single H adatom on the Mo(211) surface by r2SCAN+rVV10 (remark: not checked against measurements; the slab's magnetism may be an artefact) => adatom adsorption energy, E_ads = E(slab+atom) − E(slab) − E(atom) -3.240 eV
single adsorbed Al atom on Al(111) surface-alloyed with Bi to 25% of the top layer by RPBE (remark: the same calculation in r2SCAN+rVV10 missed its lab check on metal adatoms; a lower site may have been missed; the adatom is metastable, as it's lower once it enters or rearranges the surface; the added element's arrangement is assumed) => adatom adsorption energy, E_ads = E(slab+atom) − E(slab) − E(atom) -2.455 eV
Bi adatom on bare NiAl(110) by r2SCAN+rVV10 (remark: this method missed its lab check on metal adatoms) => adatom adsorption energy, E_ads = E(slab+atom) − E(slab) − E(atom) -3.358 eV
single Al adatom on Si(100)-(2×1), with one OH and one H on each dimer, and every OH on the same side of the row by PBEsol (remark: the same calculation in r2SCAN+rVV10 missed its lab check on metal adatoms; the adatom is only metastable, as it can react with the surface) => adatom adsorption energy, E_ads = E(slab+atom) − E(slab) − E(atom) -2.206 eV
single Co adatom on the Ta(110) surface alloy with 25 at.% Ga in the outermost layer by r2SCAN+rVV10 (remark: this method missed its lab check on metal adatoms; the added element's arrangement is assumed) => adatom adsorption energy, E_ads = E(slab+atom) − E(slab) − E(atom) -4.581 eV
single Os_ad on clean Al₂O₃(0001) (α phase) by HSE06+D3(BJ)//r2SCAN+rVV10 (remark: the same calculation in r2SCAN+rVV10 missed its lab check on metal adatoms) => adatom adsorption energy, E_ads = E(slab+atom) − E(slab) − E(atom) -1.879 eV
a single Pt adatom on monolayer 1T-HfS2 by HSE06+D3(BJ)//r2SCAN+rVV10 (remark: the same calculation in r2SCAN+rVV10 missed its lab check on metal adatoms) => adatom adsorption energy, E_ads = E(slab+atom) − E(slab) − E(atom) -4.475 eV
isolated H adatom on single-layer MoTe₂ by rev-vdW-DF2 (remark: not checked against measurements; the program warned about an electronic state) => adatom adsorption energy, E_ads = E(slab+atom) − E(slab) − E(atom) -1.622 eV
single Y adatom on the Pd(100) surface by PBEsol (remark: the same calculation in r2SCAN+rVV10 missed its lab check on metal adatoms) => adatom adsorption energy, E_ads = E(slab+atom) − E(slab) − E(atom) -7.540 eV
single H adatom on 1L h-BN by rev-vdW-DF2 (remark: not checked against measurements) => adatom adsorption energy, E_ads = E(slab+atom) − E(slab) − E(atom) -0.154 eV
a single Bi adatom on bare InP(110) by r2SCAN+rVV10 (remark: this method missed its lab check on metal adatoms) => adatom adsorption energy, E_ads = E(slab+atom) − E(slab) − E(atom) -1.860 eV
one Ag adatom on the Rh(111) surface biaxially compressed by 1.5% by PBEsol (remark: the same calculation in r2SCAN+rVV10 missed its lab check on metal adatoms) => adatom adsorption energy, E_ads = E(slab+atom) − E(slab) − E(atom) -2.761 eV
single Ir adatom on the Nb(100) surface by PBEsol (remark: the same calculation in r2SCAN+rVV10 missed its lab check on metal adatoms) => adatom adsorption energy, E_ads = E(slab+atom) − E(slab) − E(atom) -9.438 eV
a single Ge adatom on Ge(100)-(2×1), with one H on each dimer atom by rev-vdW-DF2 (remark: not checked against measurements) => adatom adsorption energy, E_ads = E(slab+atom) − E(slab) − E(atom) -2.699 eV
one Ti adatom on the Cu(110) surface biaxially compressed by 1.5% by RPBE (remark: the same calculation in r2SCAN+rVV10 missed its lab check on metal adatoms) => adatom adsorption energy, E_ads = E(slab+atom) − E(slab) − E(atom) -3.566 eV
single Zr adatom on the Au(100) surface by PBEsol (remark: the same calculation in r2SCAN+rVV10 missed its lab check on metal adatoms; the adatom is metastable, as it's lower once it enters or rearranges the surface) => adatom adsorption energy, E_ads = E(slab+atom) − E(slab) − E(atom) -6.444 eV